Task: estimate the r2SCAN+SOC result for ZrCoSi [Pnma] (-3% biaxial strain in the (100) plane).
Answer: theoretical band gap 0.00 eV

In experiments on AgAlSe2 (chalcopyrite, I-42d), the band gap is 2.55 eV.
Task: estimate the HSE06 hybrid DFT result for silver aluminium diselenide [Ibam] (remark: doubtful: it relaxed to a cell whose proportions differ from the given one's by over 8%).
Answer: theoretical band gap 2.75 eV

Task: estimate the HSE06 hybrid DFT result for Sr4In3AuN4 [I4mm] (-1.5% biaxial strain in the (001) plane).
Answer: theoretical band gap 0.00 eV

Task: estimate the HSE06 hybrid DFT result for HfZr$_{2}$CoNi$_{2}$Al$_{3}$ [Amm2] ((001) plane strained biaxially by -1%).
Answer: theoretical band gap 0.00 eV